PBEsol run on InAgTi₄N₂ (space group P-6m2) (remark: without LO-TO splitting) finished: highest Γ-point phonon frequency = 607 cm-1
AM05 run on GaZn₂La₃ (space group P4/mmm), +0.75% equibiaxial strain in (100) finished: calculated energy gap = 0.00 eV
PBEsol run on Nb₃HfC₂N₂ (space group P3m1) finished: bulk modulus = 287 GPa
TPSS run on Fe (space group Fm-3m), at 7.5 GPa (remark: doubtful) finished: D(E) averaged from about 0.2 eV below to about 0.2 eV above EF = 1.589 states/eV per atom, average vF = 3.812 10⁵ m/s
Stillinger-Weber (force field) run on Hg₃CdSSe₂Te (space group Cm) finished: Hill shear modulus = 21.04 GPa, Hill-averaged Young's modulus = 55.69 GPa, highest Γ-point phonon frequency of the simulation cell = 334.1 cm-1, mixing energy relative to Cd₄SSe₂Te and Hg₄SSe₂Te in the I-42m structure = -0.317 meV/atom, isotropic Poisson ratio (VRH) = 0.323, longitudinal sound speed in the polycrystalline material = 3.278 km/s
HSE06 run on PbCdS₂ (space group P4/mmm) finished: calculated energy gap = 0.00 eV
r²SCAN+SOC run on In₂MnV (space group F-43m) finished: D(E) averaged from about 0.2 eV below to about 0.2 eV above EF = 0.945 states/eV per atom, largest local magnetic moment (spin contribution) = 4.056 μB, largest orbital moment magnitude on any atom = 0.044 μB
PET-OMat-S (machine-learned potential) run on Ba3SSe2 (space group Immm) (remark: without LO-TO splitting) finished: highest Γ-point phonon frequency = 172 cm-1
HSE06 run on NiCaF₆ (space group R-3), [1-100] axis strained uniaxially by +3% finished: calculated energy gap = 4.33 eV
mBJ run on SnMg₂GeP₄ (space group I-4) (remark: doubtful) finished: CBM effective mass = 0.50 m_e
PBEsol run on palladium silicide (space group P4/nmm) (remark: doubtful) finished: phonon-induced electrical resistivity parallel to the basal plane at 300 K = 18.94 μΩ cm; vs experiment: Pd2Si (Fe2P type, P-62m): resistivity = 18.9 μΩ cm (single crystal, in the basal plane, 298 K)
vdW-DF-C09 run on Mg₂K₂PSb (space group P4mm) finished: calculated energy gap = 1.18 eV
r²SCAN+SOC run on Sr₃BaNa₄As₄ (space group P-43m) finished: enthalpy of formation = -1.04 eV atom⁻¹
PBEsol run on In₃PAs₂ (space group I4/mmm) finished: cell volume per atom = 21.9 Å^3/atom
MACE-MPA-0 (machine-learned potential) run on Ga₄PN₃ (space group Pm-3m) finished: enthalpy of formation = 0.19 eV atom⁻¹
r2SCAN run on In₄N₂PSb (space group P3m1), -2% equibiaxial strain in (0001) (remark: without LO-TO splitting) finished: highest Γ-point phonon frequency = 509 cm-1
HSE03 run on CaNi (space group P63/mmc) (remark: without LO-TO splitting) finished: highest Γ-point phonon frequency = 262 cm-1
EAM (force field) run on NiCu₅Pt₂ (space group I4/mmm), -1% equibiaxial strain in (100) finished: cell volume per atom = 11.6 Å^3/atom
HSE06 run on AlB2-type chromium diboride (space group P6/mmm), +2.25% shear, axes [1-100] and [11-20] finished: calculated energy gap = 0.00 eV; vs experiment: unstrained CrB2 (P6/mmm): band gap = 0 eV (a metal, no gap)
rigid-ion Morse (force field) run on magnesium aluminate spinel (space group Fd-3m), -1% equibiaxial strain in (110) finished: elastic strain energy = 2.165 meV/atom, average in-plane normal stress (+ tensile, − compressive) = -3.700 GPa
HSE06 run on Ga₃InP₃As (space group Amm2), [001] axis strained uniaxially by -1% finished: longest As–X distance (X = first-shell neighbor) = 2.482 Å, mean transverse normal strain = 0.319 %
r²SCAN+D3(BJ) run on AlAuS₂ (space group R-3m) finished: a-axis lattice constant = 3.508 Å, cell parameter along the c axis = 21.38 Å, mass density = 6.301 g/cm³, ⟨dNN⟩ = 2.317 Å, shortest distance between gold and a neighbouring atom = 2.292 Å
optPBE-vdW run on Heusler SnRu₂Hf finished: cell volume per atom = 16.8 Å^3/atom
PBEsol run on InRuZr₂ (space group P4/mmm) finished: frequency of the lowest Γ-point optical mode (negative values denote imaginary frequencies) = 80.99 cm-1